Calculated properties

monoclinic As2Se3 by r2SCAN and r2SCAN+rVV10 => electronic permittivity 9.06, ionic permittivity 2.40, refractive index 3.01, birefringence 0.717, reflectance below the gap 0.251, electronic polarisability 22.8 Å³ per formula unit; vs measured: refractive index = 2.966 (monoclinic, single crystal, at 632 nm, principal index n2, smaller of two listed); As2Se3 (phase not stated): electronic permittivity = 8.8 (along c, 300 K)
Ni2CaF6 (space group P-31m) by HSE06 => electronic permittivity 2.21, refractive index 1.49, birefringence 0.036, reflectance below the gap 0.038, electronic polarisability 7.83 Å³ per formula unit
V2Cr4O9 (space group P-3c1) by r2SCAN+U and HSE06 => electronic permittivity 5.42, ionic permittivity 7.29, refractive index 2.33, birefringence 0.008, reflectance below the gap 0.159, electronic polarisability 21.1 Å³ per formula unit
SrS2 (space group I4/mcm) by HSE06 => electronic permittivity 4.75, refractive index 2.18, birefringence 0.237, reflectance below the gap 0.138, electronic polarisability 9.57 Å³ per formula unit